Computed values

CuAl (#12) | r2SCAN | transition temperature Tc calculated with μ* set to 0.10: 0.00 K | transition temperature Tc calculated with μ* set to 0.16: 0.00 K
LiNb2O5 (Cmcm) | r2SCAN | transition temperature Tc calculated with μ* set to 0.10: 0.00 K | transition temperature Tc calculated with μ* set to 0.16: 0.00 K
Y3SnC (#221) | r2SCAN | transition temperature Tc calculated with μ* set to 0.10: 0.00 K | transition temperature Tc calculated with μ* set to 0.16: 0.00 K
CaBe13 (#226) | r2SCAN | transition temperature Tc calculated with μ* set to 0.10: 0.00 K | transition temperature Tc calculated with μ* set to 0.16: 0.00 K
SrNiGe2 (#63) | r2SCAN | transition temperature Tc calculated with μ* set to 0.10: 1.4 K | transition temperature Tc calculated with μ* set to 0.16: 0.34 K
Mg4RuIrGe2 (#187) | PBEsol + SOC | transition temperature Tc calculated with μ* set to 0.10: 2.4 K | transition temperature Tc calculated with μ* set to 0.16: 0.91 K
Nb3Al3C (Fd-3m) | r2SCAN | transition temperature Tc calculated with μ* set to 0.10: 3.7 K | transition temperature Tc calculated with μ* set to 0.16: 1.3 K
InSb2Te4 (#166) | PBEsol + SOC | transition temperature Tc calculated with μ* set to 0.10: 6.4 K | transition temperature Tc calculated with μ* set to 0.16: 4.2 K
CaZn2 (#194) | r2SCAN | transition temperature Tc calculated with μ* set to 0.10: 0.75 K | transition temperature Tc calculated with μ* set to 0.16: 0.12 K
eta-phase (Nb3Ni2Si) | r2SCAN | transition temperature Tc calculated with μ* set to 0.10: 5.0 K | transition temperature Tc calculated with μ* set to 0.16: 2.5 K
B1 yttrium(III) phosphide | r2SCAN | transition temperature Tc calculated with μ* set to 0.10: 0.00 K | transition temperature Tc calculated with μ* set to 0.16: 0.00 K
GeSbTe3 (#160) | r2SCAN | transition temperature Tc calculated with μ* set to 0.10: 1.2 K | transition temperature Tc calculated with μ* set to 0.16: 0.42 K
SrYPt2As2 (#194) | PBEsol + SOC | transition temperature Tc calculated with μ* set to 0.10: 1.0 K | transition temperature Tc calculated with μ* set to 0.16: 0.27 K
Sc3As2S (Immm) | r2SCAN | transition temperature Tc calculated with μ* set to 0.10: 0.00 K | transition temperature Tc calculated with μ* set to 0.16: 0.00 K
Ti2Ir3In2 (#166) | PBEsol + SOC | transition temperature Tc calculated with μ* set to 0.10: 0.00 K | transition temperature Tc calculated with μ* set to 0.16: 0.00 K
Sc3Si5 (#189) | r2SCAN | transition temperature Tc calculated with μ* set to 0.10: 3.4 K | transition temperature Tc calculated with μ* set to 0.16: 1.1 K